DFT results

Crystal & Symmetry & Theory & Debye temperature derived from elastic moduli [K] \\
\hline
trigonal CaInGe (calcium indium germanide) & P3m1, No. 156 & GGA-PBEsol & 260.3 \\